Task: estimate the r2SCAN result for a (11-20)-oriented NiIr3 surface in P-6m2 (4.0 Å film).
Answer: electronic density of states near the Fermi level (within about 0.2 eV) 1.663 states/eV per atom

Task: estimate the v2-sregTM result for the (10-11) surface of Co2Sb3 in R-3c (10.5 Å film).
Answer: electronic density of states near the Fermi level (within about 0.2 eV) 0.852 states/eV per atom

Q: What does PBEsol give for MnAgSe2 in R3m (remark: not the ground state)?
A: The electronic density of states near the Fermi level (within about 0.2 eV) is 0.533 states/eV per atom, the average vF is 3.321 10⁵ m/s, the spin polarisation near the Fermi level is 22.99 % and the largest on-site spin moment is 3.597 Bohr magnetons.

Q: What does HISS give for a (110)-oriented Hf3Se4 surface in C2/m (13.7 Å film)?
A: The electronic density of states near the Fermi level (within about 0.2 eV) is 0.285 states/eV per atom.

Q: What does r2SCAN give for a (100)-oriented Cr2La2CSi2 surface in I4/mmm (9.9 Å film)?
A: The electronic density of states near the Fermi level (within about 0.2 eV) is 0.516 states/eV per atom and the spin polarisation near the Fermi level is -8.67 %.

Q: What does PBEsol give for a (110)-oriented AgAuMg2 surface in Fm-3m (18.5 Å film)?
A: The electronic density of states near the Fermi level (within about 0.2 eV) is 0.305 states/eV per atom.

Q: What does mBEEF give for a (100)-oriented PtRh2 surface in I4/mmm (4.1 Å film)?
A: The electronic density of states near the Fermi level (within about 0.2 eV) is 1.752 states/eV per atom.

Task: estimate the optB88-vdW result for a (111)-oriented Zr2Hf6N surface in Fm-3m (15.4 Å film).
Answer: electronic density of states near the Fermi level (within about 0.2 eV) 1.224 states/eV per atom